Calculated properties

[r²SCAN] Ge (germanium), substitutional phosphorus atom complexed with an interstitial oxygen atom (P_Ge–O_i), at the measured lattice, charge +1, Cs symmetry, atom: the defect's O, with 1 P and 1 Ge as neighbours: P-O-Ge angle = 147 degrees